Simulation summary

slab model of the tetragonal ZrO₂ (112) surface (P42/nmc, free-standing, 12 cation layers), Miller indices referred to a 3.6 × 3.6 × 5.2 Å cell, clean surface / PBEsol on r²SCAN+rVV10 geometries (remark: not checked against measurements; it may have no barrier to the lower form; only metastable) / specific surface energy (mean of both faces): 1.6 J/m² / energy with respect to the bulk monoclinic (P21/c) phase: 379.3 meV per cation / size of the vacuum-level shift from one face to the other: 0.00 eV
4-cation-layer rutile (P42/mnm) GeO₂(110) slab in vacuum, 2 adsorbed HF per face in a 2×1 cell (36 Å²) / one-shot HSE06 on r²SCAN+rVV10 orbitals and geometries (remark: not checked against measurements) / specific surface energy (mean of both faces, relative to the crystal and free HF at 0 K): -0.2 J/m² / relative energy (bulk P42/mnm rutile plus free HF at 0 K taken as zero): -69.0 meV per cation / integral adsorption energy per HF, starting from the uncovered film (negative for exothermic uptake): -1.424 eV
slab model of the orthorhombic Pbcn Hf₀.₅Zr₀.₅O₂ (100) surface (free-standing, 6 cation layers), 1 O replaced (2 F for each) per 30 Å² surface cell per side, layer-by-layer Hf/Zr ordering, indices of the 4.9 × 5.7 × 5.2 Å bulk cell / HSE06 on r²SCAN+rVV10 geometries (remark: not checked against measurements) / specific surface energy (mean of both faces, relative to the crystal and free HF and H2O at 0 K): 0.4 J/m² / total energy referenced to the monoclinic (P21/c) bulk crystal and isolated HF and H₂O at T = 0 K: 209.6 meV per cation / total energy of the corresponding bulk phase relative to the bulk m-phase (P21/c): 84.1 meV per cation / size of the vacuum-level shift from one face to the other: 0.00 eV
a free-standing (010) film of 12 cation layers cut from θ (C2/m) Al2O3, indexed on a 11.8 × 2.9 × 5.6 Å cell, bare / r²SCAN+rVV10 (remark: not checked against measurements) / specific surface energy (mean of both faces): 2.1 J/m² / E − E_bulk (α, corundum, R3̄c): 434.0 meV per cation / size of the vacuum-level shift from one face to the other: 0.00 eV
self-supporting (100)-cut sheet of tetragonal anatase (I41/amd) TiO₂ made up of 8 layers of cations, 2×1 cell, on both faces each of 2 O replaced by 2 Cl, 72 Å² cell / r²SCAN+rVV10 (remark: not checked against measurements) / specific surface energy (mean of both faces, relative to the crystal and free HCl and H2O at 0 K): 0.4 J/m² / E(products) − E(reactants) per O replaced by 2 Cl when the clean slab reacts with HCl and liberates H₂O: -1.309 eV / size of the vacuum-level shift from one face to the other: 0.00 eV / change in ionization potential relative to the bare film (from the bulk VBM, averaged over both surfaces): 1.39 eV
slab model of the orthorhombic Pbcn HfO₂ (100) surface (free-standing, 6 cation layers), indexing cell 4.9 × 5.7 × 5.2 Å, biaxial strain: -1.5%, adsorbates: none / HSE06 on r²SCAN+rVV10 geometries (remark: not checked against measurements; it may have no barrier to the lower form; only metastable) / specific surface energy (mean of both faces, relative to the equally strained crystal): 2.1 J/m² / formation energy from unstrained monoclinic (P21/c) bulk: 703.1 meV per cation / size of the vacuum-level shift from one face to the other: 0.00 eV
Pt (Fm-3m), (354) surface, unreconstructed, vicinal to (111) / PBEsol (remark: not checked against measurements) / specific surface energy: 2.0 J/m²; vs measured: Pt (Fm-3m): mean surface energy = 2.28 J/m² (at the melting point)
a free-standing (01-11) film of 6 cation layers cut from hexagonal (P-3m1) La2O3, indexed on a 3.9 × 3.9 × 6.1 Å cell, 2×1 cell, with 8 H2O taken up on each face per 55 Å² cell / LDA on r²SCAN+rVV10 geometries (remark: the same calculation in r2SCAN+rVV10 missed its lab check) / specific surface energy (mean of both faces, relative to the crystal and free H2O at 0 K): -2.1 J/m² / integral adsorption energy per H₂O, starting from the uncovered film (negative for exothermic uptake): -1.247 eV